We ran DD-PBE0 on HSE06 geometries on W substituting for Hf complexed with C substituting for O in baddeleyite-type hafnium(IV) oxide (charge -2, spin 1, on the O site with 4 Hf at a mean 2.20 Å, about C1 symmetry, nucleus: Hf with 7 O at 2.02 to 2.31 Å, 3.29 Å from the atom with the most spin) (remark: hardly checked against measurements for such a metal; the isotropic part lacks core polarization) and found that its isotropic component of the ¹⁷⁷Hf hyperfine tensor is 7.12 MHz and its axial part (A∥ − A_iso)/2 of the ¹⁷⁷Hf hyperfine tensor is 0.17 MHz.

We ran hybrid DFT (HSE06) on a P vacancy near the interface of Al2O3 on In-terminated InP(001) (4.9 Å into the InP from interface 2, the lower cation-terminated (001) face of InP against Al2O3, at a site bonded to 4 In) (remark: one site in one model; a metastable level; this method missed its lab check; includes rebonding) and found that its position of the vertical +1 → 0 level above the top of the valence band of InP is 1.66 eV, its E_relax after vertical transition (+1 → 0) is 0.52 eV, its position of the vertical 0 → +1 level above the top of the valence band of InP is 0.70 eV, its E_relax after vertical transition (0 → +1) is 0.43 eV and its mass-weighted atomic displacement on charge capture or emission, ΔQ (+1/0) is 12.8 amu^½ Å.